Computed values

Crystal  System  Theory  Remark  Result
the reaction CH3CH2OH* → CH3CH2O* + H* on Ru(0001) precovered with 5.9 CH3 per nm²  1.02 nm² cell  harmonic transition-state theory on r2SCAN+rVV10//rev-vdW-DF2  the same calculation in rev-vdW-DF2 missed its lab check on clean surfaces' barriers; any barrier to entering the layer is left out  log10(reaction probability per collision from the gas) at 300 °C, site blocking by the layer ignored -4.3
surface reaction (CH₃)₂NNH₂_ads → N(CH₃)₂_ads + NH₂_ads on Rh(111) with a Cl precoverage of 6.0 × 10¹⁴ atoms/cm²  surface cell area 1.01 nm²  harmonic transition-state theory on RPBE//rev-vdW-DF2  the layer rearranges into a higher form than its reference, and a lower one may exist; any barrier to entering the layer is left out; may be too fast, as any rise to the separated fragments isn't counted  log10(reaction probability per collision from the gas) at 300 °C, site blocking by the layer ignored -11.4
MoSi₂(112) surface reaction MoO₂Br₂* → MoO₂Br* + Br* (tetragonal structure, Si-terminated slab, 16.9 at./nm² of preadsorbed Si)  surface cell area 1.24 nm²  harmonic transition-state theory on optB88-vdW//rev-vdW-DF2  the same calculation in rev-vdW-DF2 missed its lab check on clean surfaces' barriers; the layer has a lower arrangement that the search missed; the surface itself rearranges; counts from the reactant's rearranged layer; the top may be too high, as its layer is in a higher form than the reactant's; may be too fast, as any rise to the separated fragments isn't counted  log10 of the reaction probability per incident gas molecule at 300 °C 0.0
dissociation of adsorbed CH₃OH into adsorbed CH₂OH and H on O-precovered Ir(111) (9.7 O atoms per nm²)  surface cell area 1.03 nm²  harmonic transition-state theory on rev-vdW-DF2  this method missed its lab check on clean surfaces' barriers; the barrier may be too high, as the path starts above the reactants' lowest state; the layer rearranges into a higher form than its reference, and a lower one may exist; the search may have missed a lower arrangement of the layer  log10(reaction probability per collision from the gas) at 300 °C, site blocking by the layer ignored -9.1
elementary step CH₃OH* → CH₃* + OH* over Mo(110) in the presence of 1.8 preadsorbed CH₂CHCHCH₂ species per nm²  surface cell area 1.12 nm²  harmonic transition-state theory on optB88-vdW//rev-vdW-DF2  the same calculation in rev-vdW-DF2 missed its lab check on clean surfaces' barriers; the layer has a lower arrangement that the search missed; any barrier to entering the layer is left out  log10(reaction probability per collision from the gas) at 300 °C, site blocking by the layer ignored -3.5